First-principles data

Calculations on ordered GaP<sub>0.4</sub>As<sub>0.4</sub>Sb<sub>0.2</sub> (Cm) with HSE06@PBE yield a calculated E<sub>g</sub> of 1.30 eV.